Compound; Space group; Method; Result
Ga4B6O15; #146; DFT (r2SCAN); "piezoelectric stress coefficient e_33 maximized over crystal orientation 0.20 C m⁻²; maximum longitudinal piezoelectric coefficient d_33* 2.3 pC/N; maximum shear piezoelectric coefficient d 4.5 pC/N; absolute hydrostatic piezoelectric constant d_h 0.5 pC/N; largest longitudinal open-circuit electric field per unit uniaxial stress 41.9 mV m/N; maximum k_t² 0.5 %"
CuZnNiF6; #102; r2SCAN+U and HSE06; "position of the strongest infrared absorption band 435 cm⁻¹; infrared intensity I_IR of the strongest IR-active phonon 752 km/mol; sum of IR intensities 2007 km/mol; maximum polar-mode LO frequency ω_LO 553 cm⁻¹"
HgZnSe2; Pmn21; HSE06+SOC; "600 K thermoelectric power (TEP) without doping -493 μV/K; 900 K thermoelectric power (TEP) without doping -349 μV/K"
CdBeSe2; Cm; DFT (r2SCAN); elastic constant C46 7.3 GPa